Simulation summary

rock-salt MgO with 1 Be for Mg in 16 formula units, (001) film clamped to the lattice of VN, space group Cm, pseudocubic axes a ≤ b
functional: DFT-PBEsol
remark: the same calculation in PBEsol on the r2SCAN+rVV10 structure missed its lab check
electronic contribution to the permittivity along a: 3.13
ε^∞_bb: 3.13
optical permittivity ε_∞ along c: 3.23

Ruddlesden-Popper phase Sr3Ti2O7, (001) film clamped to the lattice of LaNiO3, space group Ccce, the ideal Ruddlesden-Popper cell's axes a ≤ b
functional: PBEsol on r²SCAN+rVV10 geometries
remark: this method missed its lab check
electronic contribution to the permittivity along a: 5.61
ε^∞_bb: 5.61
optical permittivity ε_∞ along c: 5.20

Sn-alloyed anatase TiO2 with 1 Sn on the Ti sublattice per 16 formula units, P-4m2, stress-free, parent anatase axes with a ≤ b
functional: DFT-PBEsol
remark: the same calculation in PBEsol on the r2SCAN+rVV10 structure missed its lab check
electronic contribution to the permittivity along a: 6.59
ε^∞_bb: 6.59
optical permittivity ε_∞ along c: 6.10

rutile TiO2 with 2 Al for Ti and 1 O vacancy in 16 formula units, lowest arrangement found, (100) film at +2% biaxial strain, space group P1, the ideal rutile cell's axes
functional: PBEsol on r²SCAN+rVV10 geometries
remark: this method missed its lab check; the rutile cell can't hold a distortion that may lower it
electronic contribution to the permittivity along a: 6.10
ε^∞_bb: 6.36
optical permittivity ε_∞ along c: 7.47

In/F co-doped SrTiO3 perovskite (1 In replacing Ti and 1 F replacing O per 4 f.u.), most stable configuration found, fully relaxed, P1 symmetry, pseudocubic a ≤ b ≤ c
functional: DFT-PBEsol
remark: the same calculation in PBEsol on the r2SCAN+rVV10 structure missed its lab check
electronic contribution to the permittivity along a: 5.31
ε^∞_bb: 5.12
optical permittivity ε_∞ along c: 4.84

perovskite BaSnO3, (110) film at -2% biaxial strain, space group Cmmm, pseudocubic axes a ≤ b
functional: PBEsol on r²SCAN+rVV10 geometries
remark: this method missed its lab check; functionals give different space groups
electronic contribution to the permittivity along a: 4.82
ε^∞_bb: 4.82
optical permittivity ε_∞ along c: 4.76

rutile TiO2/GeO2 (001) superlattice, Amm2 phase at zero stress, repeating sequence of 3 and 3 cation layers, undistorted rutile axes chosen with a ≤ b
functional: DFT (LDA)
remark: the same calculation in PBEsol on the r2SCAN+rVV10 structure missed its lab check
electronic contribution to the permittivity along a: 5.69
ε^∞_bb: 5.69
optical permittivity ε_∞ along c: 6.35

anatase polymorph of TiO2 with substitution of 1 Ti by Al and 1 O by Cl in every 8 formula units, most favorable arrangement found, P1 symmetry, no external stress, a ≤ b in the ideal anatase frame
functional: PBEsol on r²SCAN+rVV10 geometries
remark: this method missed its lab check
electronic contribution to the permittivity along a: 6.34
ε^∞_bb: 5.94
optical permittivity ε_∞ along c: 5.89

La/Ga co-doped SrTiO3 perovskite (4 La replacing Sr and 4 Ga replacing Ti per 8 f.u.), P1, one SQS, σ_ij = 0, pseudocubic frame with a ≤ b ≤ c
functional: PBEsol on r²SCAN+rVV10 geometries
remark: this method missed its lab check
electronic contribution to the permittivity along a: 5.44
ε^∞_bb: 5.43
optical permittivity ε_∞ along c: 5.52

tin-alloyed rutile TiO2 containing 4 Sn in place of Ti per 8 formula units, stress-free monoclinic Cm structure, one SQS configuration, indexed on the ideal rutile cell with a ≤ b
functional: DFT-PBEsol
remark: the same calculation in PBEsol on the r2SCAN+rVV10 structure missed its lab check
electronic contribution to the permittivity along a: 5.47
ε^∞_bb: 5.47
optical permittivity ε_∞ along c: 6.42

rutile cell of 16 TiO2 formula units in which 1 Y and 1 Ta occupy Ti sites, most stable ordering identified (Cm), optimized at zero stress, undistorted rutile axes labeled so that a ≤ b
functional: DFT-PBEsol
remark: the same calculation in PBEsol on the r2SCAN+rVV10 structure missed its lab check; the rutile cell can't hold a distortion that may lower it
electronic contribution to the permittivity along a: 6.87
ε^∞_bb: 6.87
optical permittivity ε_∞ along c: 7.92

anatase TiO2, (100) film at +3% biaxial strain, space group Imma, the ideal anatase cell's axes
functional: PBEsol on r²SCAN+rVV10 geometries
remark: this method missed its lab check
electronic contribution to the permittivity along a: 7.13
ε^∞_bb: 6.48
optical permittivity ε_∞ along c: 6.21

anatase TiO2 with 2 B for Ti and 1 O vacancy in 8 formula units, lowest arrangement found, stress-free, space group P1, the ideal anatase cell's axes a ≤ b
functional: PBEsol on r²SCAN+rVV10 geometries
remark: this method missed its lab check; the anatase cell is probably only metastable
electronic contribution to the permittivity along a: 5.69
ε^∞_bb: 5.55
optical permittivity ε_∞ along c: 4.57

rutile TiO2 with 1 Mg for Ti and 1 O vacancy in 16 formula units, lowest arrangement found, stress-free, space group Cm, the ideal rutile cell's axes a ≤ b
functional: PBEsol on r²SCAN+rVV10 geometries
remark: this method missed its lab check
electronic contribution to the permittivity along a: 6.63
ε^∞_bb: 6.63
optical permittivity ε_∞ along c: 7.93

rutile TiO2/ZrO2 (110) superlattice, 2/1 cation-plane sequence, zero-stress P-1 structure, ideal rutile axis convention, a ≤ b
functional: PBEsol on r²SCAN+rVV10 geometries
remark: this method missed its lab check; the rutile cell can't hold a distortion that may lower it
electronic contribution to the permittivity along a: 5.92
ε^∞_bb: 5.87
optical permittivity ε_∞ along c: 7.01

anatase TiO2 with 2 La for Ti and 1 W for Ti in 8 formula units, lowest arrangement found, stress-free, space group P1, the ideal anatase cell's axes a ≤ b
functional: PBEsol on r²SCAN+rVV10 geometries
remark: this method missed its lab check; the anatase cell is probably only metastable; the anatase cell is partly reconstructed
electronic contribution to the permittivity along a: 5.28
ε^∞_bb: 5.48
optical permittivity ε_∞ along c: 4.89

perovskite SrTiO3 supercell of 8 formula units with 2 Ti replaced by Ga and 1 O removed, configuration: lowest-energy found, stress: none, space group: Pm, axes: pseudocubic (a ≤ b ≤ c)
functional: DFT-PBEsol
remark: the same calculation in PBEsol on the r2SCAN+rVV10 structure missed its lab check; its symmetry isn't settled
electronic contribution to the permittivity along a: 5.67
ε^∞_bb: 5.70
optical permittivity ε_∞ along c: 5.65

rutile TiO2 with 1 Ba_Ti and 2 H_i per 8-f.u. cell, most stable ordering identified (Cm), optimized at zero stress, undistorted rutile axes labeled so that a ≤ b
functional: DFT-PBEsol
remark: the same calculation in PBEsol on the r2SCAN+rVV10 structure missed its lab check; the rutile cell is partly reconstructed
electronic contribution to the permittivity along a: 5.39
ε^∞_bb: 5.62
optical permittivity ε_∞ along c: 5.91

rutile TiO2/HfO2 (110) superlattice, 1/1 cation monolayers per period, unstressed, Pm symmetry, axes as in the undistorted rutile cell, a ≤ b
functional: PBEsol on r²SCAN+rVV10 geometries
remark: this method missed its lab check
electronic contribution to the permittivity along a: 5.42
ε^∞_bb: 5.42
optical permittivity ε_∞ along c: 6.33

Y/F co-doped SrHfO3 perovskite (1 Y replacing Hf and 1 F replacing O per 8 f.u.), most stable configuration found, fully relaxed, P1 symmetry, pseudocubic a ≤ b ≤ c
functional: DFT (LDA)
remark: the same calculation in PBEsol on the r2SCAN+rVV10 structure missed its lab check
electronic contribution to the permittivity along a: 4.27
ε^∞_bb: 4.36
optical permittivity ε_∞ along c: 4.36

Mg-doped rutile TiO2 with 1 Mg replacing Ti and 1 O vacancy per 8 formula units, lowest-energy configuration found, (001) film under -2% biaxial strain, space group Cm, ideal rutile axes with a ≤ b
functional: PBEsol on r²SCAN+rVV10 geometries
remark: this method missed its lab check
electronic contribution to the permittivity along a: 6.22
ε^∞_bb: 6.22
optical permittivity ε_∞ along c: 6.87

(Ba, H) co-doped anatase TiO2 (1 Ba_Ti + 2 H_i in 16 f.u.), most favorable arrangement found, C2 symmetry, no external stress, a ≤ b in the ideal anatase frame
functional: DFT-PBEsol
remark: the same calculation in PBEsol on the r2SCAN+rVV10 structure missed its lab check
electronic contribution to the permittivity along a: 6.31
ε^∞_bb: 6.31
optical permittivity ε_∞ along c: 5.85

Ruddlesden-Popper Sr4Ti3O10, (001) film at -3% biaxial strain, space group Cmce, the ideal Ruddlesden-Popper cell's axes a ≤ b
functional: PBEsol on r²SCAN+rVV10 geometries
remark: this method missed its lab check; the Ruddlesden-Popper cell can't hold tilts that may lower it
electronic contribution to the permittivity along a: 5.83
ε^∞_bb: 5.83
optical permittivity ε_∞ along c: 5.42

rutile-structured TiO2 with 2 barium substituted for titanium and 2 missing oxygen atoms per 8 formula units, lowest in energy of the arrangements tried, relaxed to σ_ij = 0, C2 space group, indexed on the ideal rutile cell with a ≤ b
functional: PBEsol on r²SCAN+rVV10 geometries
remark: this method missed its lab check; the rutile cell is probably only metastable; the rutile cell is partly reconstructed; functionals give different space groups; the structure is a saddle, not a minimum
electronic contribution to the permittivity along a: 4.89
ε^∞_bb: 4.83
optical permittivity ε_∞ along c: 5.20